First-principles data

With r²SCAN-D4//PBE0-D3(BJ), we obtain for the gas-phase reaction Cr(CO)5(OH2) → Cr(CO)5 + H2O (remark: this method missed its lab check; a structure keeps a stray imaginary mode) a bond dissociation enthalpy, ΔH_298 of 79.4 kJ mol⁻¹.
With PBE0-D3(BJ), we obtain for the gas-phase reaction AuMe(py) → AuMe + pyridine (py: pyridine) (remark: this method missed its lab check) a bond dissociation enthalpy, ΔH_298 of 131.8 kJ mol⁻¹ and a ΔrS(298 K, 1 bar) of 145 J/(mol K).
Calculations on the gas-phase reaction B(OtBu)3 → B(OtBu)2 + OtBu with ωB97M(2)//PBE0-D3(BJ) (remark: not checked against measurements) yield a bond dissociation enthalpy, ΔH_298 of 558.7 kJ mol⁻¹.
Calculations on the gas-phase reaction Si(nPr)Cl3 → Si(nPr)Cl2 + Cl with PBE0-D3(BJ) yield a bond dissociation enthalpy, ΔH_298 of 456.1 kJ mol⁻¹ and a ΔrS(298 K, 1 bar) of 142 J/(mol K).
With r²SCAN-D4//PBE0-D3(BJ), we obtain for the gas-phase reaction YCl3(AsH3) → YCl3 + AsH3 (remark: not checked against measurements) a bond dissociation enthalpy, ΔH_298 of 68.2 kJ mol⁻¹.
With CCSD(T)//PBE0-D3(BJ), we obtain for the gas-phase reaction Co(acac)(C4H6) → Co(C4H6) + acac (C4H6: butadiene, acac: acetylacetonato) (remark: not checked against measurements; a ground state's spin is unsure; a large T1 diagnostic) a bond dissociation enthalpy, ΔH_298 of 451.7 kJ mol⁻¹.
Calculations on the gas-phase reaction Zr(NH2)(OMe)3 → Zr(OMe)3 + NH2 with r²SCAN-D4//PBE0-D3(BJ) (remark: not checked against measurements) yield a bond dissociation enthalpy, ΔH_298 of 385.7 kJ mol⁻¹.
With r²SCAN-D4//PBE0-D3(BJ), we obtain for the gas-phase reaction SiMe3(OiPr) → SiMe2(OiPr) + Me a bond dissociation enthalpy, ΔH_298 of 359.6 kJ mol⁻¹.
Calculations on the gas-phase reaction AlCl2(NHtBu) → AlCl2 + NHtBu with ωB97M(2)//PBE0-D3(BJ) (remark: not checked against measurements) yield a bond dissociation enthalpy, ΔH_298 of 422.1 kJ mol⁻¹.
Calculations on the gas-phase reaction PMe2(SMe) → PMe2 + SMe with r²SCAN-D4//PBE0-D3(BJ) (remark: not checked against measurements) yield a bond dissociation enthalpy, ΔH_298 of 264.7 kJ mol⁻¹.
Calculations on the gas-phase reaction GaMe2(SiCl3) → GaMe2 + SiCl3 with PBE0-D3(BJ) (remark: not checked against measurements) yield a bond dissociation enthalpy, ΔH_298 of 292.9 kJ mol⁻¹ and a ΔrS(298 K, 1 bar) of 155 J/(mol K).
With ωB97M-V//PBE0-D3(BJ), we obtain for the gas-phase reaction Pt(iPr-fmd)2 → Pt(iPr-fmd) + iPr-fmd (iPr-fmd: N,N'-diisopropylformamidinato) (remark: not checked against measurements) a bond dissociation enthalpy, ΔH_298 of 442.1 kJ mol⁻¹, a Gibbs free energy of reaction at 298 K and 1 bar of 369 kJ mol⁻¹, a Gibbs free energy of reaction at 500 K and 1 bar of 319 kJ mol⁻¹ and a Gibbs free energy of reaction at 700 K and 1 bar of 271 kJ mol⁻¹.
Calculations on the gas-phase reaction Pd(acac)2 → Pd(acac) + acac (acac: acetylacetonato) with ωB97M-V//PBE0-D3(BJ) (remark: not checked against measurements; unsure, as CCSD(T) disagrees) yield a bond dissociation enthalpy, ΔH_298 of 323.4 kJ mol⁻¹, a Gibbs free energy of reaction at 298 K and 1 bar of 253 kJ mol⁻¹, a Gibbs free energy of reaction at 500 K and 1 bar of 203 kJ mol⁻¹ and a Gibbs free energy of reaction at 700 K and 1 bar of 153 kJ mol⁻¹.
Calculations on the gas-phase reaction MgCl(NEtMe) → MgCl + NEtMe with PBE0-D3(BJ) (remark: not checked against measurements) yield a bond dissociation enthalpy, ΔH_298 of 267.9 kJ mol⁻¹ and a ΔrS(298 K, 1 bar) of 164 J/(mol K).
With r²SCAN-D4//PBE0-D3(BJ), we obtain for the gas-phase reaction SiCp(NMe2)3 → Si(NMe2)3 + Cp (remark: not checked against measurements) a bond dissociation enthalpy, ΔH_298 of 287.5 kJ mol⁻¹.
Calculations on the gas-phase reaction GeF → Ge + F with ωB97M(2)//PBE0-D3(BJ) yield a bond dissociation enthalpy, ΔH_298 of 506.5 kJ mol⁻¹.
With ωB97M(2)//PBE0-D3(BJ), we obtain for the gas-phase reaction In(hmds)3 → In(hmds)2 + hmds (hmds: bis(trimethylsilyl)amido) (remark: not checked against measurements) a bond dissociation enthalpy, ΔH_298 of 352.7 kJ mol⁻¹.
Calculations on the gas-phase reaction Pt(acnac)2 → Pt(acnac) + acnac (acnac: 4-methylamino-3-penten-2-onato) with PBE0-D3(BJ) (remark: not checked against measurements) yield a bond dissociation enthalpy, ΔH_298 of 465.0 kJ mol⁻¹ and a ΔrS(298 K, 1 bar) of 245 J/(mol K).
Calculations on the gas-phase reaction SiCl3(NEt2) → SiCl3 + NEt2 with ωB97M-V//PBE0-D3(BJ) (remark: not checked against measurements) yield a bond dissociation enthalpy, ΔH_298 of 410.2 kJ mol⁻¹, a Gibbs free energy of reaction at 298 K and 1 bar of 353 kJ mol⁻¹, a Gibbs free energy of reaction at 500 K and 1 bar of 313 kJ mol⁻¹ and a Gibbs free energy of reaction at 700 K and 1 bar of 274 kJ mol⁻¹.
With ωB97M(2)//PBE0-D3(BJ), we obtain for the gas-phase reaction BMe2(CH2Ph) → BMe2 + CH2Ph (remark: not checked against measurements) a bond dissociation enthalpy, ΔH_298 of 386.9 kJ mol⁻¹.
With ωB97M-V//PBE0-D3(BJ), we obtain for the gas-phase reaction SiH3(NHMe) → SiH3 + NHMe (remark: not checked against measurements) a bond dissociation enthalpy, ΔH_298 of 402.6 kJ mol⁻¹, a Gibbs free energy of reaction at 298 K and 1 bar of 356 kJ mol⁻¹, a Gibbs free energy of reaction at 500 K and 1 bar of 324 kJ mol⁻¹ and a Gibbs free energy of reaction at 700 K and 1 bar of 292 kJ mol⁻¹.
Calculations on the gas-phase reaction AlEt3(thf) → AlEt3 + THF (thf: tetrahydrofuran) with ωB97M-V//PBE0-D3(BJ) (remark: this method missed its lab check) yield a bond dissociation enthalpy, ΔH_298 of 99.1 kJ mol⁻¹, a Gibbs free energy of reaction at 298 K and 1 bar of 47 kJ mol⁻¹, a Gibbs free energy of reaction at 500 K and 1 bar of 11 kJ mol⁻¹ and a Gibbs free energy of reaction at 700 K and 1 bar of -24 kJ mol⁻¹.
With CCSD(T)//PBE0-D3(BJ), we obtain for the gas-phase reaction SnCl2(NCMe) → SnCl2 + MeCN (NCMe: acetonitrile) (remark: not checked against measurements) a bond dissociation enthalpy, ΔH_298 of 53.1 kJ mol⁻¹.
Calculations on the gas-phase reaction VO(NEt2)3 → VO(NEt2)2 + NEt2 with ωB97M(2)//PBE0-D3(BJ) (remark: not checked against measurements) yield a bond dissociation enthalpy, ΔH_298 of 316.1 kJ mol⁻¹.